First-principles data

| compound | space group | system | functional | ¹¹B quadrupolar coupling constant CQ [MHz] | Voronoi atomic spin population ρ [electrons] |
|---|---|---|---|---|---|
| BN | F-43m | interstitial H, charge 0, spin 1/2, about C3v symmetry, nucleus: B with 4 N at 1.54 to 1.57 Å, 2.23 Å from the atom with the most spin, mean of 3 alike | r²SCAN on HSE06 geometries | -0.22 | 0.021 |